In4Al2NAs5 (P3m1), at 3 GPa by r²SCAN => reflectance at 589 nm 29.58 %, refractive index at 589 nm 3.349, extinction coefficient at 589 nm 0.330, refractive index at 193 nm 1.477, extinction coefficient at 193 nm 2.514
Fe10CoPd (C2/m), +1% uniaxial strain along [010] by r²SCAN => net magnetic moment 2.49 μB/atom